First-principles data

harmonic transition-state theory on RPBE//rev-vdW-DF2 predicts that the reaction Ta(CH3CH(CH2)CH3)I4* + H* → TaI4* + CH3CH(CH3)CH3* on Al-terminated Al3Ta(110) has a 200 °C forward rate constant per site at unit coverages, log10(k/s⁻¹) of 9.3, a 300 °C forward rate constant per site at unit coverages, log10(k/s⁻¹) of 10.0, a 400 °C forward rate constant per site at unit coverages, log10(k/s⁻¹) of 10.5 and a log10(k_rev/s⁻¹) at 300 °C, per site at unit coverages of -9.5.
harmonic transition-state theory on RPBE//rev-vdW-DF2 predicts that the reaction Al(CH3)2* + WCl5* → Al(CH3)2Cl* + WCl4* on W(110) (remark: close to its periodic image, so may depend on the cell's size; only an estimate, as no saddle converged; further bonds break past the saddle) has a 200 °C forward rate constant per site at unit coverages, log10(k/s⁻¹) of 8.7, a 300 °C forward rate constant per site at unit coverages, log10(k/s⁻¹) of 9.3, a 400 °C forward rate constant per site at unit coverages, log10(k/s⁻¹) of 9.7 and a log10(k_rev/s⁻¹) at 300 °C, per site at unit coverages of 5.9.
harmonic transition-state theory on rev-vdW-DF2 predicts that the elementary step SiHBr₃* + * → SiHBr₂* + Br* on Mo₃Si(110) with Si termination (remark: this method missed its lab check on barriers; it probably has a faster way to split; DFT didn't follow the whole path) has a log₁₀ of the forward rate constant kf (s⁻¹) at 200 °C of 12.3, a log₁₀ of the forward rate constant kf (s⁻¹) at 300 °C of 12.3, a log₁₀ of the forward rate constant kf (s⁻¹) at 400 °C of 12.3, a log10(k_rev/s⁻¹) at 300 °C, per site at unit coverages of 0.0 and a log10 of the reaction probability per incident gas molecule at 300 °C of -0.1.
harmonic transition-state theory on r²SCAN+rVV10//rev-vdW-DF2 gives the CH₃CH₂OH* + Cl* → CH₃CH₂O* + HCl* step on the (111) surface of Cu (remark: the same calculation in rev-vdW-DF2 missed its lab check on barriers; a lower minimum lies just before the saddle) a 200 °C forward rate constant per site at unit coverages, log10(k/s⁻¹) of 1.2, a 300 °C forward rate constant per site at unit coverages, log10(k/s⁻¹) of 3.2 and a 400 °C forward rate constant per site at unit coverages, log10(k/s⁻¹) of 4.6.